Simulation summary

We ran rev-vdW-DF2 on cyclic CCCH₂CH₂CCCH₂CH adsorbed on the Ru(0001) surface and found that its minimum adsorbate–surface C–Ru distance is 2.01 angstrom and its r_max(C–C), adsorbate-internal bonds is 1.56 angstrom.